The band of the Hf-O stretch of OH bonded to Hf (one mode per cell) at the reacting site after the step O-Hf(C5H5)(NMe2)(OH)* + H2O → O-Hf(C5H5)(OH)2* + HNMe2 (earlier: HfCp(NMe2)3 binds at O-H and loses NMe2 as HNMe2, then H2O replaces the grafted group's NMe2 with OH, releasing HNMe2) on α-cristobalite SiO2(101) with 4.9 single silanols per nm² (1.6 nm² cell) was studied in rev-vdW-DF2 (remark: the product may have lower forms), where its d_avg of the bonds involved in the stretching mode equals 1.993 Å.